Computed values

* Cu (Fm3̄m, cubic), Au solute atom at the (100) surface, unreconstructed, with the step along [011], on the vicinal (9 -1 1) surface with terraces 11.4 Å wide, one Au per 7.6 Å of step, with Au attached to the step as an adatom: PBEsol (remark: converged only to about 0.04 eV) work function change relative to the clean surface 0.04 eV